DFT results

compound & system & method & remark & result \\
\hline
•C≡Si3 center with F added close to the SiO₂/4H-SiC{0001} interface & 0.9 Å from the SiO₂/4H-SiC(0001̄) C-face interface (interface 2), on the 4H-SiC side & DFT-r2SCAN & one site in one model; the site was built around H, so may be tight; a lower structure may be missing; not checked against measurements & defect passivation energy (products minus reactants) for a molecular F₂ reservoir, with EF midway between the VBM and CBM of 4H-SiC -2.80 eV; passivation reaction energy (negative if exothermic) from HF, releasing 1/2 H2 (Fermi level at mid-gap of 4H-SiC) 0.01 eV \\
a Si dangling bond (backed by two Si and one O) with added F near the interface of Al2O3 on Si(001) & 0.6 Å into the Si from interface 1, the upper (001) face of Si against Al2O3 & DFT-r2SCAN & one site in one model; the site was built around H, so may be tight; a lower structure may be missing; not checked against measurements & passivation energy relative to F₂ molecules (negative if exothermic) with the Fermi level at Si midgap -5.06 eV; HF passivation energy E_pass with 1/2 H₂ evolved (EF = Ev + Eg/2 of Si, exothermic if negative) -2.24 eV \\
Si DB (Ge, O and Si back bonds) + F near the interface of HfO₂/SiO₂ with Si₀.₅Ge₀.₅(001) pseudomorphic to Si & 0.6 Å into the Si₀.₅Ge₀.₅ from interface 1, its upper (001) face against SiO₂ & DFT-HSE06 & one site in one model; the site was built around H, so may be tight; a lower structure may be missing; not checked against measurements & reaction energy ΔE of passivation by atom exchange with F₂ molecules, for a Fermi level in the middle of the Si₀.₅Ge₀.₅ band gap (ΔE < 0 if exothermic) -5.20 eV; passivation reaction energy (negative if exothermic) from HF, releasing 1/2 H2 (Fermi level at mid-gap of Si0.5Ge0.5) -2.29 eV \\
defect complex of an oxygen vacancy and an added fluorine atom near the a-SiO₂/a-InGaZnO₄ heterointerface (model 2) & d_int = 6.4 Å (in a-InGaZnO₄, from interface #2) & DFT-r2SCAN & one site in one model; includes a wider rearrangement of the stack; a lower structure may be missing; not checked against measurements & passivation reaction energy at the midgap Fermi level of amorphous InGaZnO₄, chemical potential set by F₂ molecules (negative if exothermic) -3.01 eV; DFT reaction energy of HF passivation with 1/2 H₂ by-product, EF at mid-gap in amorphous InGaZnO₄ (negative values exothermic) -0.19 eV \\
regular Si-Si bond with added 2 F near the interface of nitrided SiO2 on Si(001) & 1.2 Å deep in Si, measured from interface 1 & HISS & one site in one model; not checked against measurements & passivation energy relative to F₂ molecules (negative if exothermic) with the Fermi level at Si midgap -8.18 eV; passivation reaction energy (negative if exothermic) from 2 HF, releasing H2 (Fermi level at mid-gap of Si) -2.10 eV \\
O-deficient site (V_O) with 2 F added, close to the a-Al₂O₃/a-SiO₂ interface & d_int = 1.2 Å (in a-Al₂O₃, from interface #1) & DFT-HSE06 & one site in one model; a nearby site is lower; a lower state of another sort isn't counted; includes a wider rearrangement of the stack; a lower structure may be missing; not checked against measurements & passivation reaction energy at the midgap Fermi level of amorphous Al₂O₃, chemical potential set by F₂ molecules (negative if exothermic) -9.69 eV; passivation energy, 2 HF in and H₂ out, exothermic < 0, Fermi level at amorphous Al₂O₃ mid-gap -3.88 eV \\
O-deficient site (V_O) with 2 F added, close to the a-HfO₂/a-InGaZnO₄ interface & d_int = 0.0 Å (in a-HfO₂, from interface #1) & DFT-r2SCAN & one site in one model; includes a wider rearrangement of the stack; a lower structure may be missing; not checked against measurements & passivation reaction energy at the midgap Fermi level of amorphous InGaZnO₄, chemical potential set by F₂ molecules (negative if exothermic) -4.89 eV; passivation energy, 2 HF in and H₂ out, exothermic < 0, Fermi level at amorphous InGaZnO₄ mid-gap 0.74 eV \\
O-deficient site (V_O) with 2 F added, close to the a-Al₂O₃/a-InGaZn₄O₇ interface & d_int = 1.0 Å (in a-InGaZn₄O₇, from interface #1) & DFT-HSE06 & one site in one model; a lower structure may be missing; not checked against measurements & passivation reaction energy at the midgap Fermi level of amorphous InGaZn₄O₇, chemical potential set by F₂ molecules (negative if exothermic) -5.06 eV; passivation energy, 2 HF in and H₂ out, exothermic < 0, Fermi level at amorphous InGaZn₄O₇ mid-gap 0.75 eV \\
an O vacancy with added F near the interface of amorphous HfO2 on amorphous In2O3 & 0.6 Å into the amorphous In2O3 from interface 1 & HISS & one site in one model; a lower structure may be missing; not checked against measurements & passivation reaction energy at the midgap Fermi level of amorphous In₂O₃, chemical potential set by F₂ molecules (negative if exothermic) -3.05 eV; DFT reaction energy of HF passivation with 1/2 H₂ by-product, EF at mid-gap in amorphous In₂O₃ (negative values exothermic) -0.01 eV \\
O vacancy–F complex near the amorphous Al₂O₃/bixbyite In₂O₃(001) interface & d_int = 0.1 Å (in a-Al₂O₃, from interface #1) & DFT-r2SCAN & one site in one model; a nearby site is lower; a lower state of another sort isn't counted; a lower structure may be missing; not checked against measurements & reaction energy ΔE for passivation with a reservoir of F₂ molecules and the Fermi level in the middle of the bixbyite In₂O₃ band gap (exothermic if ΔE < 0) -3.66 eV; passivation reaction energy (negative if exothermic) from HF, releasing 1/2 H2 (Fermi level at mid-gap of bixbyite In2O3) -0.84 eV \\
Si dangling bond with three C neighbors and an added F atom near the 4H-SiC(0001)/Al₂O₃ interface & 0.9 Å from the Al₂O₃/4H-SiC(0001) Si-face interface (interface 1), on the 4H-SiC side & DFT-r2SCAN & one site in one model; the site was built around H, so may be tight; a lower structure may be missing; not checked against measurements & defect passivation energy (products minus reactants) for a molecular F₂ reservoir, with EF midway between the VBM and CBM of 4H-SiC -5.88 eV; passivation reaction energy (negative if exothermic) from HF, releasing 1/2 H2 (Fermi level at mid-gap of 4H-SiC) -3.07 eV \\
an O vacancy with added F near the interface of amorphous HfO2 on amorphous In3GaZn2O8 & 0.8 Å into the amorphous HfO2 from interface 1 & DFT-r2SCAN & one site in one model; the defect moves or rebonds away from this site; a lower structure may be missing; not checked against measurements & passivation reaction energy at the midgap Fermi level of amorphous In₃GaZn₂O₈, chemical potential set by F₂ molecules (negative if exothermic) -3.13 eV; DFT reaction energy of HF passivation with 1/2 H₂ by-product, EF at mid-gap in amorphous In₃GaZn₂O₈ (negative values exothermic) -0.31 eV \\
Ga dangling bond (backed by three As) with added F near the interface of Al2O3 on In0.5Ga0.5As(110) & 1.1 Å into the In₀.₅Ga₀.₅As from interface 1, its upper (110) face against Al₂O₃ & DFT-r2SCAN & one site in one model; the site was built around H, so may be tight; a lower structure may be missing; the passivant also bonds to other atoms; not checked against measurements & reaction energy ΔE of passivation by atom exchange with F₂ molecules, for a Fermi level in the middle of the In₀.₅Ga₀.₅As band gap (ΔE < 0 if exothermic) -4.56 eV; passivation reaction energy (negative if exothermic) from HF, releasing 1/2 H2 (Fermi level at mid-gap of In0.5Ga0.5As) -1.74 eV \\
O-deficient site (V_O) with 2 F added, close to the a-Al₂O₃/a-In₃GaZn₂O₈ interface & d_int = 6.7 Å (in a-In₃GaZn₂O₈, from interface #2) & DFT-HSE06 & one site in one model; the defect moves or rebonds away from this site; a lower structure may be missing; not checked against measurements & passivation reaction energy at the midgap Fermi level of amorphous In₃GaZn₂O₈, chemical potential set by F₂ molecules (negative if exothermic) -3.47 eV; passivation energy, 2 HF in and H₂ out, exothermic < 0, Fermi level at amorphous In₃GaZn₂O₈ mid-gap 2.34 eV \\
an O vacancy with added F near the interface of amorphous HfO2 on amorphous InGa3Zn2O8 & 0.7 Å into the amorphous InGa3Zn2O8 from interface 1 & DFT-HSE06 & one site in one model; a nearby site is lower; a lower state of another sort isn't counted; a lower structure may be missing; not checked against measurements & passivation reaction energy at the midgap Fermi level of amorphous InGa₃Zn₂O₈, chemical potential set by F₂ molecules (negative if exothermic) -2.28 eV; DFT reaction energy of HF passivation with 1/2 H₂ by-product, EF at mid-gap in amorphous InGa₃Zn₂O₈ (negative values exothermic) 0.63 eV \\
O-deficient site (V_O) with 2 F added, close to the a-Al₂O₃/a-InGaZnO₄ interface & d_int = 2.0 Å (in a-Al₂O₃, from interface #2) & DFT-HSE06 & one site in one model; a lower structure may be missing; not checked against measurements & passivation reaction energy at the midgap Fermi level of amorphous InGaZnO₄, chemical potential set by F₂ molecules (negative if exothermic) -4.66 eV; passivation energy, 2 HF in and H₂ out, exothermic < 0, Fermi level at amorphous InGaZnO₄ mid-gap 1.15 eV \\
Ga dangling bond (backed by three N) with added F near the interface of SiO2 on the polar faces of GaN & 0.6 Å into the GaN from its (0001) gallium-face interface with SiO₂ (interface 1) & HISS & one site in one model; the site was built around H, so may be tight; a lower structure may be missing; not checked against measurements & reaction energy ΔE of passivation by atom exchange with F₂ molecules, for a Fermi level in the middle of the GaN band gap (ΔE < 0 if exothermic) -3.44 eV; passivation reaction energy (negative if exothermic) from HF, releasing 1/2 H2 (Fermi level at mid-gap of GaN) -0.40 eV \\
an O vacancy with added F near the interface of amorphous HfO2 on amorphous InGaZn4O7 & 0.9 Å into the amorphous InGaZn4O7 from interface 2 & HISS & one site in one model; a nearby site is lower; a lower state of another sort isn't counted; a lower structure may be missing; not checked against measurements & passivation reaction energy at the midgap Fermi level of amorphous InGaZn₄O₇, chemical potential set by F₂ molecules (negative if exothermic) -4.95 eV; DFT reaction energy of HF passivation with 1/2 H₂ by-product, EF at mid-gap in amorphous InGaZn₄O₇ (negative values exothermic) -1.91 eV \\
an N vacancy with added F near the interface of Al2O3 on GaN(0001) & 1.5 Å into the GaN from interface 1, the Ga face, (0001), of GaN against Al2O3 & DFT-r2SCAN & one site in one model; the defect moves or rebonds away from this site; includes a wider rearrangement of the stack; not checked against measurements & reaction energy ΔE of passivation by atom exchange with F₂ molecules, for a Fermi level in the middle of the GaN band gap (ΔE < 0 if exothermic) -3.13 eV; passivation reaction energy (negative if exothermic) from HF, releasing 1/2 H2 (Fermi level at mid-gap of GaN) -0.32 eV \\